Computed values

## hexagonal Ru (space group P63/mmc, No. 194), point defect Ar_i, Ar at its preferred site, with 4 Ru in its coordination shell
r2SCAN results
closest Ar-Ru contact: 2.08 angstrom
shortest distance from Ar to any Ru site of the undistorted host lattice: 1.49 angstrom